Simulation summary

Task: estimate the DFT (r2SCAN) result for Al substituting for Ru at the coincidence interface of RuAl(110) with Ti-terminated TiN(111) (one antisite atom per 1.64 nm², matched at 13:21 surface cells, rotated by 11.3°, TiN strained by 1.7% and -1.2%) (remark: not checked against measurements; an idealized interface, with no sites tried inside the TiN; the conductor would break within itself first).
Answer: free-surface segregation energy from a substitutional site in bulk RuAl (negative if bound) (antisite atom on the RuAl fracture surface) -1.12 eV